Formula, Space group, Case, Method, Remark, Result
Ba3Zn2P4, "C2/m, No. 12", temperature: 300, HSE06, -, "lattice thermal conductivity along the c axis at 300 K (BTE, HSE06) 1.60 W/m-K"
ScPtAl, "Pnma, No. 62", -, r2SCAN, -, crystallographic density Dx 8.47 g/cm³; energy relative to competing phases -94 meV per atom; cohesive energy Ec 5.66 eV per atom; N(EF) 0.43 per eV per atom
1T-PtS2, -, -, r2SCAN+D4, -, compression modulus 47 GPa
Sc6Mg2N, "Fm-3m, No. 225", -, PBEsol, -, volume 20.6 Å^3/atom
CaNi2Al, "Pmma, No. 51", -, r2SCAN, -, magnetization M 0.00 μB per atom
ErZnAsO, "P4/nmm, No. 129", -, r2SCAN+rVV10, -, crystallographic density Dx 8.13 g/cm³; energy relative to competing phases -31 meV per atom
Co21In2B6, Fm-3m, -, "phonons alone in PBEsol, with the spins held in order, at 300 K", -, phonon-limited electron MFP at 300 K 4.8 nm; ρph(300 K) 64.00 micro-ohm cm
MgTeO4, P2/c, "temperature: 900, bands: hse06, carriers: holes, doping: 19", "AMSET (r2SCAN's bands fitted to HSE06's, with spin-orbit coupling)", -, "μh (AMSET, 900 K) 0.0 cm²/Vs; hole mobility μh at 900 K along the second-highest-mobility axis (AMSET) 0.0 cm²/Vs; POP share of the total hole scattering rate at 900 K (pure crystal) 96 %; Fröhlich scattering rate for holes in the pristine material at 900 K 1098.1 per ps; hole mobility at p = 10¹⁹ cm⁻³ and 900 K (AMSET) 0.0 cm²/Vs; p-type conductivity at p = 10¹⁹ cm⁻³ and 900 K (AMSET) 1 S/cm"
AgGaTeSe, "Cc, No. 9", temperature: 300, Boltzmann equation in r2SCAN, -, "Tr(κL)/3 (r2SCAN, T = 300 K) 1.02 W/m-K; lattice thermal conductivity along the least conductive direction at 300 K (BTE, r2SCAN) 1.00 W/m-K; ratio of κL in the most conductive direction to that in the least conductive at 300 K (Boltzmann transport, r²SCAN) 1.08; mean phonon Γ/ω at 300 K (r2SCAN BTE) 4.20 %; fraction of the phonon thermal conductivity carried by interband tunneling at 300 K (r2SCAN BTE) 9.00 %"
CaRhCu, "Pnma, No. 62", -, r2SCAN, -, "rms Fermi velocity 2.25 10⁵ m/s; unscreened plasma frequency along a 1.92 eV; ħω_p,b 2.17 eV; c-axis plasma energy ħω_p 1.96 eV"
Cu2V2O7, "P-1, No. 2", -, r2SCAN+U, -, magnetization M 0.00 μB per atom
CaMg2As2, "P-3m1, No. 164", "bands: hse06, direction: fastest, kelvin: 600, field: 100, length: 50, screening: 0.0172", "ensemble Monte Carlo (on r2SCAN's valleys corrected by HSE06, with an input set by hand)", with an input chosen by hand, "electron peak velocity v_peak at 600 K 0.528 10⁷ cm/s; field strength at which the electron drift velocity rises to 90% of its maximum (T = 600 K) 67 kV/cm; v_drift (electrons, F = 100 kV/cm, T = 600 K) 0.53 10⁷ cm/s; ensemble-averaged electron energy at a field of 100 kV/cm and a lattice temperature of 600 K 0.241 eV; transient electron drift velocity averaged over the initial 50 nm at 100 kV/cm and 600 K 0.63 10⁷ cm/s; MC-simulated electron mobility μn along the applied field at T = 600 K 97 cm²/Vs"